| Formula | Symmetry | System | Method | Remark | Result |
|---|---|---|---|---|---|
| LuCoC2 | No. 38 | sheared by +0.75% between the [001] and [010] axes | HSE12 | - | energy relative to the unstrained cell 0.333 meV/atom; shear stress 1.256 GPa |
| AlB3N4 | No. 215 | -0.5% uniaxial deformation along [110] | PBEsol | - | energy relative to the unstrained cell 0.346 meV/atom; uniaxial stress, positive in tension -3.043 GPa |
| Ga3TeSe2 | No. 8 | (001) biaxial strain, ε = -1% | r2SCAN+D3(BJ) | - | energy relative to the unstrained cell 1.139 meV/atom; mean in-plane stress, positive in tension -0.703 GPa |
| Au3NbTe4 | No. 215 | (110) biaxial strain, ε = -2% | r2SCAN | - | energy relative to the unstrained cell 4.783 meV/atom; mean in-plane stress, positive in tension -1.263 GPa |
| HgGeS | No. 156 | (0001) biaxial strain, ε = -1.2% | optB86b-vdW | - | energy relative to the unstrained cell 1.350 meV/atom; mean in-plane stress, positive in tension -0.699 GPa |
| cubic Na3Sb | Fm-3m | -1% uniaxial strain along [001] | vdW-DF-cx | - | energy relative to the unstrained cell 0.105 meV/atom; uniaxial stress, positive in tension -0.110 GPa |
| lead tetroxide | No. 55 | (100) biaxial strain, ε = +0.75% | r2SCAN | - | energy relative to the unstrained cell 0.905 meV/atom; mean in-plane stress, positive in tension 1.117 GPa |
| Si7C | No. 38 | sheared by +1.12% between the [100] and [001] axes | MACE-MPA-0 (machine-learned potential) | - | energy relative to the unstrained cell 0.411 meV/atom; shear stress 0.667 GPa |
| molybdenum diphosphide | No. 12 | (001) biaxial strain, ε = -3% | r2SCAN+D3(BJ) | - | energy relative to the unstrained cell 32.75 meV/atom; mean in-plane stress, positive in tension -12.85 GPa |
| RbGeSbBr6 | No. 149 | +1% uniaxial deformation along [0001] | SevenNet-l3i5 (machine-learned potential) | - | energy relative to the unstrained cell 0.087 meV/atom; uniaxial stress, positive in tension 0.066 GPa |
| RuPt | No. 123 | sheared by +4.5% between the [100] and [001] axes | PET-OMAD-S (machine-learned potential) | - | energy relative to the unstrained cell 17.76 meV/atom; shear stress 8.946 GPa |
| Pb5CdS5Se | No. 156 | -1% uniaxial deformation along [0001] | MACE-MPA-0 (machine-learned potential) | - | energy relative to the unstrained cell 0.341 meV/atom; uniaxial stress, positive in tension -0.411 GPa |
| Y2BiO2 | No. 139 | (100) biaxial strain, ε = +2.4% | r2SCAN | doubtful | energy relative to the unstrained cell 7.085 meV/atom |
| ScGaAlN3 | No. 107 | +0.8% uniaxial deformation along [001] | r2SCAN | - | energy relative to the unstrained cell 0.505 meV/atom; uniaxial stress, positive in tension 2.115 GPa |
| YCo4Ga | F-43m | -3% uniaxial strain along [001], other dimensions held | PET-OMat-S (machine-learned potential) | - | energy relative to the unstrained cell 6.320 meV/atom; uniaxial stress, positive in tension -5.145 GPa |
| InGa2AlSb4 | No. 38 | (100) biaxial strain, ε = -3% | r2SCAN | - | energy relative to the unstrained cell 19.04 meV/atom; mean in-plane stress, positive in tension -3.378 GPa |
| YAgSSe | No. 35 | +2.25% strain along [010], no Poisson relaxation | vdW-DF-cx | - | energy relative to the unstrained cell 4.071 meV/atom; uniaxial stress, positive in tension 2.536 GPa |
| Sc2GaN3 | No. 139 | (001)-plane biaxial strain: +2%, cell clamped out of plane | PET-OMAD-S (machine-learned potential) | - | energy relative to the unstrained cell 11.13 meV/atom; mean in-plane stress, positive in tension 7.827 GPa |
| Ga2AlInAs3Sb | No. 8 | (100)-plane biaxial strain: +2%, cell clamped out of plane | PET-OMat-S (machine-learned potential) | - | energy relative to the unstrained cell 8.612 meV/atom; mean in-plane stress, positive in tension 2.456 GPa |
| CdInGaSe2Te2 | No. 5 | +2.4% strain along [001], no Poisson relaxation | PBEsol | - | energy relative to the unstrained cell 2.353 meV/atom; uniaxial stress, positive in tension 1.020 GPa |
| LuScTe2BrCl | Pmm2 | -1.5% biaxial strain in the (001) plane | r2SCAN+D3(BJ) | - | energy relative to the unstrained cell 4.632 meV/atom; mean in-plane stress, positive in tension -1.643 GPa |
| KAlSeTe | No. 24 | +3.6% uniaxial deformation along [010] | mBEEF | - | energy relative to the unstrained cell 5.146 meV/atom; uniaxial stress, positive in tension 1.401 GPa |
| RbNaS | No. 129 | +1% uniaxial deformation along [001] | PET-MAD-S 1.6 (machine-learned potential) | - | energy relative to the unstrained cell 0.202 meV/atom; uniaxial stress, positive in tension 0.234 GPa |
| Al2BP3 | No. 119 | sheared by +2.25% between the [001] and [110] axes | PBEsol | - | energy relative to the unstrained cell 1.868 meV/atom; shear stress 1.544 GPa |
| AlSiCN | No. 156 | (11-20)-plane biaxial strain: +3%, cell clamped out of plane | PBEsol+D3(BJ) | - | energy relative to the unstrained cell 28.75 meV/atom; mean in-plane stress, positive in tension 13.99 GPa |
| 2H-SiC | P63mc | +1.6% uniaxial strain along [1-100] | r2SCAN | - | energy relative to the unstrained cell 4.105 meV/atom; uniaxial stress, positive in tension 8.010 GPa |
| MgZn4S3Se2 | No. 160 | +3.6% uniaxial deformation along [1-100] | PET-OMat-S (machine-learned potential) | - | energy relative to the unstrained cell 6.634 meV/atom; uniaxial stress, positive in tension 2.668 GPa |
| Ca2AgO6I | R3 | +4.5% uniaxial strain along [1-100] | PBEsol | - | energy relative to the unstrained cell 8.487 meV/atom; uniaxial stress, positive in tension 4.349 GPa |
| cubic monocalcium silicate perovskite | - | (110) biaxial strain, ε = +4.5% | r2SCAN+D3(BJ) | - | energy relative to the unstrained cell 59.86 meV/atom; mean in-plane stress, positive in tension 21.79 GPa |
| Y2In2GaN5 | No. 166 | (10-10) biaxial strain, ε = -1.5% | PBEsol | - | energy relative to the unstrained cell 5.417 meV/atom; mean in-plane stress, positive in tension -4.797 GPa |
| Cs2CdS2 | No. 72 | (010) biaxial strain, ε = -1.6% | LDA | - | energy relative to the unstrained cell 2.631 meV/atom; mean in-plane stress, positive in tension -0.819 GPa |
| YScAl2N4 | No. 12 | (001) biaxial strain, ε = +3% | r2SCAN | - | energy relative to the unstrained cell 16.14 meV/atom; mean in-plane stress, positive in tension 8.110 GPa |